Computed values

Crystal & Symmetry & System & Method & Result \\
\hline
CsV3O6 & P21/m & - & DFT (r2SCAN) & density 4.01 g/cm³; energy above competing phases 72 meV/atom; cohesive energy 5.72 eV/atom \\
Cu$_{2}$MoO$_{4}$ & I4$_{1}$/amd & - & r2SCAN+U & net magnetic moment 0.00 μB per atom \\
MgAl2SiO6 & Cmcm & - & TASK & computed excess of the least direct gap over the band gap in TASK 0.00 eV \\
ScGe$_{4}$Te$_{2}$ & P-3m1 & (0001)-oriented surface & learned potential, on a structure that it relaxed and DFT didn't & adsorption energy of H2O by a learned potential, on a structure that it relaxed and DFT didn't -0.13 eV \\